We ran r2SCAN+rVV10 on a vacuum-separated Hf<sub>0.5</sub>Zr<sub>0.5</sub>O<sub>2</sub> (101) slab containing 8 cation planes and constructed from the non-centrosymmetric orthorhombic structure (space group Pca2_1) (P<sub>s</sub> along c, interleaved Hf and Zr atomic layers, each surface carrying 2 H<sub>2</sub>O and the positive one donating 1 H⁺ to the negative one, counts per 37 Å² cell) (remark: not checked against measurements) and found that its avg. O bond length (O CN = 2, positive polar face) is 1.98 Å, its mean Bader partial charge on oxygen atoms bridging 2 cations at the face toward which the polarization points is -1.26 e, its avg. O bond length (O CN = 3, positive polar face) is 2.11 Å, its mean Bader partial charge on oxygen atoms bridging 3 cations at the face toward which the polarization points is -1.32 e, its ⟨d(M–OH)⟩ for OH bound to 1 cation on the P+ face is 1.98 Å and its average Bader charge of OH coordinated to 1 cation on the positively polarized surface is -0.66 e.